{"compound": "BiAuCa", "space_group": "No. 216", "method": "DFT (PBEsol)", "average DOS within approximately ±0.2 eV of the Fermi level [states/eV per atom]": 0.124}